Q: What does PBEsol give for the (12 5 5) facet of cubic molybdenum [#229] (unreconstructed, vicinal to (211)) (remark: not checked against measurements)?
A: The surface formation energy is 3.38 J m-2.

Task: estimate the r²SCAN result for the (323) twin boundary in C11b WSi2.
Answer: shortest Si-Si contact 2.40 angstrom, minimum Si-W distance 2.47 angstrom and shortest W-W contact 2.73 angstrom

Q: What does optB88-vdW//rev-vdW-DF2 give for the reaction Rh(CH3CH(CH2)CH3)(CO)2* → Rh(CH3C(CH2)CH3)(CO)2* + H* on Al/Rh-terminated RhAl(110) (remark: this method puts whole depositions too far uphill)?
A: The reaction energy with each species adsorbed separately is -0.75 eV.

Q: What does r2SCAN+rVV10 give for an N atom (in C10H31N5Ta; bonded to 2 C and Ta; one of 4 alike) of reacted Ta(NMe2)5 (turned into C10H31N5Ta (with H from the slab, on O)) on amorphous SiO2 bearing 4.1 OH groups per square nanometer (coverage 0.69 per nm²) (remark: one small patch, and a learned potential made the glass; the surface is metastable, as it has a lower form; other products may be lower)?
A: The length of the N–C bond is 1.45 angstrom, the length of the N–Ta bond is 2.05 angstrom and the height above the topmost non-hydrogen atom of the adsorbate-free surface is 1.3 angstrom.

Task: estimate the vdW-DF2 result for BuSH adsorbed on bare RuO2(110) (coverage 0.85 per nm², intact) (remark: at best metastable, as a reacted form is lower in r2SCAN+rVV10).
Answer: d_min(S_ads-Ru_surf) 2.54 angstrom

Task: estimate the ωB97M-V/C-PCM//B3LYP-D4 result for hydrolysis of the Si–N bond in the silicon nitride cluster model Si(NH2)2(OH)-NHSiH3 by water in aqueous solution (3 further explicit waters, in pure water, associative path) (remark: this method missed its lab check; in ωB97M-V/SMD it lies below a neighboring minimum, so is no barrier from that side).
Answer: relative Gibbs energy of TS2 (2 H transfers, 25 °C, separated reactants = 0) 64.1 kJ/mol and ΔG_TS4 relative to the sum of the isolated reactants (H transfer, T = 25 °C) 33.4 kJ/mol

Q: What does RPBE on rescaled rev-vdW-DF2 geometries give for the (111) face of iridium with one ruthenium atom incorporated substitutionally in its first atomic layer (remark: the same calculation in rev-vdW-DF2 missed its lab check on pure metals)?
A: The energy to replace one iridium atom with ruthenium using the elemental solids as reservoirs is 0.10 eV and the E_seg (vs. equivalent site 4.4 Å deep, negative when this site is preferred) is 0.27 eV.

Q: What does r2SCAN+rVV10 give for 5-atom Ru nucleus on a Pt(111) substrate (lowest heaped or upright form)?
A: The minimum Ru–Ru distance within the cluster is 2.38 angstrom, the shortest interatomic distance to Pt in the surface is 2.54 angstrom, the sum of the Bader charges of the cluster atoms is 1.20 e, the net Hirshfeld spin moment of the cluster is 5.3 Bohr magnetons and the adhesion energy from a single-point free-cluster reference at the supported geometry (positive if bound) is 11.95 eV.